At the r2SCAN+rVV10 level, C24H44Cu2O10 (space group P-1, #2) shows a C24 of -2.0 GPa, a C25 of -1.4 GPa, a C26 of -0.5 GPa, a C34 of -1.5 GPa, a C35 of 0.6 GPa and a C36 of -0.1 GPa.
At the r²SCAN level, Sc4SiTe2Se (space group P2/m) shows a C11 of 133 GPa, a C12 of 37.7 GPa, a C13 of 47.7 GPa, a C22 of 135 GPa, a C23 of 50.0 GPa and a C33 of 127 GPa.
According to r²SCAN, melilite-type distrontium zinc disilicate has a C11 of 164 GPa, a C12 of 78.6 GPa, a C13 of 61.1 GPa, a C33 of 153 GPa, a C44 of 43.4 GPa and a C66 of 57.4 GPa.
At the r2SCAN+U level, MnVO(PO4) (space group P-1, #2) shows a C45 of 9.3 GPa, a C46 of -3.1 GPa and a C56 of 9.1 GPa.